## F-loss channel forming SO2(OH)⁻ in DEA to gaseous FSO3H, parent molecule: fluorosulfonic acid
ωB97M-V//ωB97X-D3(BJ) results
remark: not checked against measurements
thermochemical onset at 0 K: 1.29 eV

## aqueous [In(HO2)2(H2O)4]⁺ ion, octahedral, singlet, ligand bound by 2 O, protonated at O ×2; ligand, in any protonation state: peroxide
ωB97M-V/SMD//B3LYP-D4 with 12 explicit outer waters results
remark: a structure keeps a stray imaginary mode
Σq_IAO(outer H2O): 0.42 e

## InGaZnO4 in the amorphous phase, O atom (bonded to 1 In, 1 Ga and 1 Zn at 1.85 to 2.12 Å), defect-free, quenched sample 3
DFT-r2SCAN results
remark: such values missed their lab check; a learned potential made the glass
C_Q(¹⁷O): 5.02 MHz
asymmetry η_Q of the quadrupole coupling tensor: 0.53

## gaseous Co2(CO)8, name: dicobalt octacarbonyl
ωB97X-D3(BJ) results
Co–Co interatomic distance: 2.528 Å
shortest Co–C distance: 1.786 Å

## AlSb [F-43m], P(Al)
r2SCAN+rVV10 with HSE06 band edges results
zero-phonon line for electron capture in charge state +1: 0.98 eV
relaxation energy for electron capture in charge state +1: 0.13 eV
mean energy of the phonons coupled to electron capture by a center of charge +1: 30 meV
lower bound to the Huang-Rhys S factor for electron capture at a centre in charge state +1: 4.5
classical CC-diagram barrier to nonradiative electron trapping by a defect of charge +1: 1.35 eV
emission FWHM at 300 K for electron capture in charge state +1: 0.21 eV

## C4H6NO4(1−) (solvent: water), singlet, protonated at amine N; ligand, in any protonation state: iminodiacetate
B3LYP-D4/C-PCM with 12 explicit outer waters results
average number of solute–outer water hydrogen bonds with the solute as donor: 1.7
average hydrogen-bond number ⟨N_HB⟩ (donor: outer waters, acceptor: solute): 7.7

## bare molybdenum(110), reaction Ru(tmm)(CO)3 → C7H5O3Ru* + H* (by C-H scission; Ru(tmm)(CO)3 = tricarbonyl(trimethylenemethane)ruthenium) at a full inhibitor layer of butylphosphonic acid (bound by BuPO3H2 → PC4H10O3* + ½ H2; 5.9 per nm²), less one molecule per cell,, 1.54 nm² cell, gas at 10 Pa
transition-state theory on rev-vdW-DF2//r2SCAN+rVV10 results
remark: not checked against measurements; from a constrained structure, not a true saddle; the inhibitors move aside, over an unknown barrier; the reference layer relaxed to a lower form; with estimated vibrations
log10 of the first-order rate constant for reaction of the adsorbed species, in s⁻¹, at 250 °C: -43.7

## the reaction cyclo[CCHCHCHCHCH]* → cyclo[CCCHCHCHCH]* + H* on Ir(211)
rev-vdW-DF2 results
remark: this method missed its lab check
intrinsic activation energy of the surface step, from the adsorbed reactant: 0.98 eV